DFT results

Calculations on the Langmuir–Hinshelwood step Zn(C₂H₅)* + WCl₅* → Zn(C₂H₅)Cl* + WCl₄* on W(110) with r2SCAN+rVV10//rev-vdW-DF2 (remark: the same calculation in rev-vdW-DF2 missed its lab check; close to its periodic image, so may depend on the cell's size; only an estimate, as no saddle converged; a reactant or product has no intact minimum) yield a transition-state energy relative to the separately adsorbed reactants of 0.54 eV.
With r2SCAN+rVV10 on rescaled rev-vdW-DF2 geometries, we obtain for iodine incorporated at one Si lattice site 1.5 Å beneath the IrSi(011) surface (Si-terminated) (cell edges b₀ < a₀ < c₀) (remark: the same calculation in rev-vdW-DF2 missed its lab check on pure metals; a whole plane shifted sideways, so it may depend on the slab's size; metastable, as the impurity lies over 1 eV lower away from the site; reference state: a whole plane shifted sideways, so it may depend on the slab's size) a segregation energy ΔE_seg referenced to a like site 4.5 Å beneath the surface (negative values favour this site) of 0.15 eV.
Calculations on the etch step (*Si)2(*SiH)SiH + H2O(g) → (*Si)2SiH(OH) + *SiH2 (H2O breaking the Si-Si dimer bond) on (2×1)-reconstructed Si(100) carrying one H on every dimer atom (surface area of 1.18 nm² per cell) with transition-state theory on ωB97M-V//r2SCAN+rVV10 (remark: r2SCAN+rVV10 missed its lab check on barriers) yield a log10(rate/s⁻¹) per free site, from the gas at 1 Torr and 25 °C of -18.0, a log10(rate/s⁻¹) per free site, from the gas at 1 Torr and 250 °C of -9.1, a log10(rate/s⁻¹) per free site, from the gas at 1 Torr and 600 °C of -4.3, a log10 k (k in s⁻¹) at 25 °C, starting from the adsorbed state of -12.4 and a log10 k (k in s⁻¹) at 250 °C, starting from the adsorbed state of -2.1.
Calculations on the reaction MoO2Br2* → MoO2Br* + Br* on Si-terminated tetragonal MoSi2(112) precovered with 12.1 O per nm² (1.24 nm² cell) with harmonic transition-state theory on RPBE//rev-vdW-DF2 (remark: the layer has a lower arrangement that the search missed; the surface itself rearranges; the layer rearranges into a higher form than its reference, and a lower one may exist; may include a further rebuilding of the surface) yield a log10 of the unblocked reaction probability per gas-surface encounter at 300 °C (no blocking by the layer) of -29.2.
With rev-vdW-DF2, we obtain for substitutional Si on the S site in freestanding 1T-SnS₂ monolayer (remark: such values missed their lab check) a (1-/2-) thermodynamic transition level above the valence band edge of 2.04 eV, a (1-/2-) thermodynamic transition level below the conduction band edge of -0.55 eV and a vacuum-aligned ε(-1/-2) of -4.91 eV.
With LAK on r2SCAN geometries, we obtain for an O atom (bonded to 1 In, 1 Ga and 2 Zn; 3.39 Å from the defect) at interstitial H (charge -1; as a hydroxyl; nearest metals Ga at 2.6 Å, In at 2.9 Å, In at 3.0 Å, Ga at 3.8 Å and Zn at 3.8 Å) in low-density non-crystalline InGaZnO₄ (mass density 4.75 g/cm³) (remark: such values missed their lab check; a learned potential made the glass; metals trap two of the electrons, and in HSE06 such forms are almost never as stable as charge +1) a ¹⁷O quadrupolar coupling constant C_Q of 1.42 MHz.
With r2SCAN-D4//ωB97X-D3(BJ), we obtain for the gas-phase dissociative ionization e⁻ + GeCl3(dmae) → GeCl3 + dmae⁺ (rearranged) + 2 e⁻ (dmae: 2-dimethylaminoethoxo) (remark: not checked against measurements) a thermodynamic energy threshold E_thr at 0 K of 8.56 eV.
With HSE06, we obtain for a Ga dangling bond (backed by three N) near the interface of SiO2 on the polar faces of GaN (0.7 Å into the GaN from interface 1, the Ga face, (0001), of GaN against SiO2, total charge 0, reaction: among the atoms of Ga• + HCl, a step that breaks O-H and forms Ga-Cl) (remark: one path at one site in one model; a more direct path may be much lower; an end point may not be fully relaxed; not checked against measurements) a forward barrier height of 1.01 eV.
Calculations on the Ni_C defect in diamond (carbon) with HSE06 (remark: less sure for a partly filled d or f shell; a charge may not be stable; the host's gap may be too narrow; this method missed its lab check) yield a (2+/1+) thermodynamic transition level above the valence band edge of 0.29 eV and a (2+/1+) thermodynamic transition level below the conduction band edge of 5.00 eV.
Calculations on the Na_Hf defect in ordered Hf₀.₅Zr₀.₅O₂ (Cmmm) with r2SCAN with HSE06 band edges (remark: a further charge may be stable) yield a maximum stable charge state, q_max of 0.00 e and a lowest value of q among the stable charge states of -3 e.
With HSE06 on r2SCAN geometries, we obtain for the (4,2) single Shockley-type stacking fault on (0001) in SiC (silicon carbide) (P6₃mc) (6H stacking, Zhdanov indices ordered towards the Si face, biaxial ε∥ = −2%, negative for compression, fault periodicity 45 Å) (remark: not checked against measurements) a computed bandgap of the fault-free crystal of 2.799 eV.
Calculations on the As_O defect in monoclinic gallium oxide (3-fold Ga-coordinated O site, mean distance 1.91 Å, total magnetic moment 1 μB for q = +2 and 0 μB for q = +1, metastable configuration for q = +1) with r²SCAN (remark: one charge is never the lowest (negative U); such energies were too low in their lab check) yield a vertical emission energy for radiative electron capture at charge state +2 of 0.59 eV and a Franck-Condon photoionization energy for electron release from charge +1 of 2.61 eV.
Calculations on an isolated neutral Rh–Pd atom pair (lowest state found, head-on (180° c.m. scattering), c.m. energies) with scalar-relativistic r2SCAN (remark: not checked against measurements) yield an apsis of the collision at 1 eV of 1.859 Å, an apsis of the collision at 3 eV of 1.770 Å, an apsis of the collision at 10 eV of 1.607 Å, an apsis of the collision at 30 eV of 1.401 Å, an apsis of the collision at 100 eV of 1.149 Å and an apsis of the collision at 300 eV of 0.919 Å.
With r2SCAN+rVV10, we obtain for the ligand transfer F* + Hacac → acac* + HF, which hands acac to a top Zr atom (originally bonded to 5 F and 3 O) on fluorinated m-ZrO₂(1̄11), F areal density 18.0 × 10¹⁴ cm⁻² (surface area of 1.33 nm² per cell) (remark: not checked against measurements; the starting site has a lower form; the surface is metastable, as it has a lower form) a binding energy of the reactant on the surface before reaction (negative if bound) of -1.31 eV and an overall reaction energy for the lowest-energy surface structure found, separated reactants to separated products of -0.45 eV.
With LAK with a full core hole on r2SCAN geometries, we obtain for an O atom (neighbours In at 2.06 Å (which has 5 O), In at 2.14 Å (5 O), In at 2.19 Å (6 O); 3.16 Å from the defect) at an O vacancy (charge 0; the missing O was bonded to 3 In and 1 Zn; nearest metals In at 2.0 Å, In at 2.4 Å, Zn at 2.6 Å, In at 2.8 Å and Zn at 3.4 Å) in amorphous InZnO_x (In/Zn = 1/1) (broadened by 1 eV, energy scale aligned to the experimental peak of ZnO) (remark: such values missed their lab check; a learned potential made the glass) an O K-edge absorption threshold (taken at a cross-section of 0.25 Mb) of 530.78 eV, an E_centroid (O K-edge XAS, 528–548 eV) of 537.94 eV, an O K-edge XANES peak energy (peak 1 of 3) of 533.7 eV, an absorption peak position E_peak at the O K edge (peak 2 of 3) of 537.9 eV and a photon energy at the 3rd of 3 O K-edge absorption maxima of 543.0 eV.
Calculations on the gas-phase dissociation ZnHEt⁺ → ZnH⁺ + C2H5 with ωB97M-V//ωB97X-D3(BJ) (remark: not checked against measurements) yield an E_diss at 0 K of 1.89 eV.